single carbon atom on a suspended single-layer 1H-MoS2 membrane with one sulfur atom missing from its upper side by r2SCAN+rVV10 (remark: bonds of the sheet break open; new bonds form within the sheet; a lower site may be missing; only between two bound sites, not for getting free) -> zero-point correction to the barrier to pass through the sheet from where it lands (from above) -0.02 eV
single S atom on free-standing monolayer hexagonal BN with a one-ring nanopore of six missing atoms, rimmed by 6 atoms each with one H by r2SCAN+rVV10 (remark: bonds of the sheet break open; the atom probably desorbs more easily than it passes) -> ZPE correction to Ea for passing through the sheet, from the adsorbed configuration 0.01 eV
one C atom on free-standing monolayer 1H-WSe2 with two Se vacancies, one in each face and as close as they can be by r2SCAN+rVV10 (remark: bonds of the sheet break open; only between two bound sites, not for getting free) -> ZPE correction to Ea for passing through the sheet, from the adsorbed configuration -0.02 eV
one F atom on free-standing monolayer 1H-WS2 with two S vacancies, one in each face and as close as they can be by r2SCAN+rVV10 (remark: bonds of the sheet break open; only between two bound sites, not for getting free) -> ZPE correction to Ea for passing through the sheet, from the adsorbed configuration 0.00 eV